Calculated properties

HSE predicts that CaO2 (Pa-3) has a calculated min. direct gap of 5.83 eV, a crystal density of 3.01 g cm⁻³ and an E_compound − E_competing phases of 58 meV/atom. In experiments on CaO2 (I4/mmm), the density is 3.23 g/cm³.
HSE predicts that MoS4Sr (#12) has a calculated min. direct gap of 1.84 eV.
HSE predicts that O8PbSrW2 (#82) has a calculated min. direct gap of 5.08 eV and a calculated band gap including spin-orbit coupling of 4.36 eV.
HSE gives O6V5 (#15) a calculated min. direct gap of 1.32 eV, a crystal density of 5.17 g cm⁻³ and an E_compound − E_competing phases of 7 meV/atom.
HSE predicts that K2Li2SrNiAs2S2 (Pmma) has a calculated min. direct gap of 1.44 eV and a calculated band gap including spin-orbit coupling of 1.44 eV.
r2SCAN+U gives CaFe2O24P5SSb2 (#1) a calculated min. direct gap of 0.23 eV and a calculated band gap including spin-orbit coupling of 0.22 eV.
HSE predicts that Al4Ge3O12 (C2/c) has a calculated min. direct gap of 5.48 eV.
HSE predicts that diyttrium trisulfide (Y2S3) (#62) has a calculated min. direct gap of 1.60 eV and a calculated band gap including spin-orbit coupling of 1.55 eV. Measurements on Y2S3 (monoclinic, P21/m) find a band gap of 2.58 eV.
HSE predicts that Be4HfN4 (#160) has a calculated min. direct gap of 3.50 eV and a calculated band gap including spin-orbit coupling of 2.65 eV.
HSE gives C2CsLaO6 (#15) a calculated min. direct gap of 6.08 eV and a calculated band gap including spin-orbit coupling of 6.09 eV.
HSE gives cupric molybdate (CuMoO4) (#11) a calculated min. direct gap of 3.75 eV and a calculated band gap including spin-orbit coupling of 3.70 eV.
HSE gives Ba2KO5P (#140) a calculated min. direct gap of 4.49 eV.